Computed values

* a single Pt adatom on Pt(111) with a quarter monolayer of Cl: PBEsol (remark: the clean slab's structure differs between functionals; the added element's arrangement is assumed) nearest-neighbor Cl distance at the saddle point of the minimum-barrier hop 2.25 Å, zTS − z_top(clean) for the lowest-barrier hop 0.43 Å, Bader charge at the saddle point of the lowest-barrier hop 0.26 e, magnitude of the adatom's Hirshfeld magnetic moment (spin only) at the easiest hop's transition state 0.00 μB